{"compound": "bare Cu(111) versus methylated amorphous SiO2 (SiOCH model) with 2.8 Si-CH3 per nm² and 1.4 OH per nm²", "system": "initial uptake of TiBr4 after the inhibitor (dimethylamino)trimethylsilane (100 Pa; a layer with a one-molecule gap in each cell wherever it stays, which leaves SiOCH with none), under 10 Pa of precursor", "method": "transition-state theory on rev-vdW-DF2//r²SCAN+rVV10 (no better than guessing on published processes)", "remark": "this method missed its lab check on sticking probabilities; first steps on ideal surfaces, not a film's selectivity; one patch of a glass that a learned potential made; the limits are for a further step that takes 1 s or no time; the slab may have a lower form; this approach missed its lab check on selectivity; uptake on Cu(111) is rough", "minimum log10 ratio of the uptake rate on Cu(111) to that on SiOCH at 250 °C": 0.1, "minimum log10 ratio of the uptake rate on Cu(111) to that on SiOCH at 400 °C": -2.5, "minimum log10 ratio of the uptake rate on Cu(111) to that on SiOCH at 550 °C": -4.2, "upper limit of log10(R_Cu(111)/R_SiOCH) for uptake at 250 °C": 4.6, "upper limit of log10(R_Cu(111)/R_SiOCH) for uptake at 400 °C": 4.6, "upper limit of log10(R_Cu(111)/R_SiOCH) for uptake at 550 °C": 4.5}